Computed values

crystal	space group	method	result	measured
NiSc3C4	Immm	DFT-r2SCAN	width of the transparency window above the lowest plasmon 0.00 eV; hyperbolic bandwidth 0.23 eV; CIELAB chroma 7; L* colour parameter 71; red–green coordinate a* 3; b* 6	-
In3CuTl2Se6	R3m	DFT-r2SCAN	ρ 6.96 g/cc; decomposition energy (negative if stable) 59 meV atom⁻¹; cohesive energy (E_coh) 3.11 eV atom⁻¹	-
V2BeO6	C2	DFT-r2SCAN	volume per atom 11.7 Å³ per atom	-
ZrNI	I-4m2	r²SCAN+rVV10	ρ 5.31 g/cc; decomposition energy (negative if stable) 64 meV atom⁻¹; cohesive energy (E_coh) 5.68 eV atom⁻¹	ZrNI (FeOCl type, Pmmn): density 5.31 g/cm³ (X-ray density, X-ray powder diffraction)
Ru4AcP12	Im-3	DFT-PBEsol	PBEsol orientation-averaged coefficient of linear thermal expansion α at room temperature in the full quasiharmonic approximation 6.3 10⁻⁶/K; magnitude ratio of negative to positive mode contributions to the CTE at room temperature (PBEsol) 0.0 %	-
MgSrK2I4Br2	Cmc2_1	DFT-r2SCAN	ΔHf -1.76 eV atom⁻¹	-
ReLaPO	P4/nmm	DFT-r2SCAN	volume per atom 17.7 Å³ per atom	-
SrCl2O4	Amm2	G0W0@r²SCAN	minimum direct G0W0 band gap (r2SCAN starting point) 5.24 eV; energy of the minimum direct gap above Eg in r²SCAN-based G₀W₀ 0.20 eV	-